Compound	Space group	Case	Theory	Remark	Ionization potential [eV]
CrI6LiRb2	-	(10-10)-oriented slab, roughly 14 angstroms thick, using the ordered phase's crystallographic axes, outermost iodine atoms replaced by chlorine	PBEsol	-	5.2
orthorhombic ordered Cd0.6Hg0.4Te(100) surface	#44	t_film = 6.9 Å	PBEsol	-	5.1
tetragonal Cs2MgSnTe4(100) surface	#121	t_film = 9.0 Å	N12-SX	-	5.7
BaInO5Ta	-	(110)-oriented slab, roughly 11 angstroms thick, using the ordered phase's crystallographic axes, outermost barium atoms replaced by radium	PBEsol	-	5.1
orthorhombic O4VW(100) surface	#31	t_film = 5.6 Å	r2SCAN	-	4.4
MnGeO3	C2/c	(001) surface, 5.2 Å film	PBEsol	not the ground state	4.6
monoclinic ClH2O2Yb(010) surface	#11	t_film = 7.0 Å	r2SCAN+D3(BJ)	4f levels left out	7.5
orthorhombic N3Sc2Y(100) surface	#63	t_film = 5.7 Å	HSE06	-	4.2